Crystal	Space group	Case	Functional	Unit-cell edge length a [angstrom]	Cell length b [angstrom]	Cell parameter along the c axis [angstrom]	Density [g/cm^3]	Mean nearest-neighbour distance [angstrom]	Minimum first-shell distance around Al [angstrom]
Al3P2As	Imm2	at 3 GPa	r²SCAN	3.875	11.62	5.478	2.932	2.357	2.345